HfPdSi [Pnma], (001) surface, 3.8 Å film / GGA-PBEsol / WF 3.66 eV
SnCu<sub>3</sub>Pt<sub>4</sub>(100) [I4/mmm, no. 139], slab thickness = 4.0 Å / GGA-PBEsol / WF 5.04 eV
L12 Rh<sub>3</sub>Nb(111), slab thickness = 8.9 Å / mBEEF / WF 4.95 eV
Al<sub>5</sub>Cu<sub>4</sub>Rh, (110)-cut slab, approximately 9 Å thick, {310} in cubic notation, with nickel replacing the outermost copper / MGGAC / WF 4.38 eV
Cu<sub>2</sub>Pt(001) [I4<sub>1</sub>/amd, no. 141], slab thickness = 16.7 Å / HSE12s / WF 5.23 eV
PdAuAg4 [C2/m], (010) surface, 8.1 Å film / DFT-LDA / WF 4.81 eV
MoPd8 [I4/mmm], (100) surface, 8.2 Å film / GGA-PBEsol / WF 4.99 eV
Al<sub>2</sub>Ni<sub>3</sub>Co<sub>2</sub>(100) [C2/m, no. 12], slab thickness = 7.5 Å / r²SCAN (remark: doubtful) / WF 4.15 eV
CuO<sub>2</sub>Br, (11-20)-cut slab, ~9 Å thick, indexed on the ordered crystal's axes, outermost Cu replaced by Ni / GGA-PBEsol / WF 5.72 eV
TiTa6W5 [Immm], (001) surface, 20.5 Å film / HISS / WF 5.06 eV
Al<sub>2</sub>IrHf(010) [Cmcm, no. 63], slab thickness = 4.8 Å / r²SCAN+SOC / WF 4.30 eV
Ru<sub>3</sub>TiP<sub>2</sub>(010) [Pmc2<sub>1</sub>, no. 26], slab thickness = 6.8 Å / GGA-PBEsol / WF 3.92 eV
ZnCuMg<sub>6</sub>(100) [I4/mmm, no. 139], slab thickness = 11.0 Å / GGA-PBEsol / WF 3.89 eV
Pd<sub>3</sub>ScCa<sub>2</sub>, (101)-cut slab, ~10 Å thick, indexed on the ordered crystal's axes, outermost Ca replaced by Sr / GGA-PBEsol / WF 3.04 eV
InRh<sub>2</sub>Y<sub>2</sub>(010) [Immm, no. 71], slab thickness = 5.8 Å / GGA-PBEsol / WF 3.87 eV
L12 Pt3In [Pm-3m], (111) surface, 9.2 Å film / PBEsol+SOC / WF 5.01 eV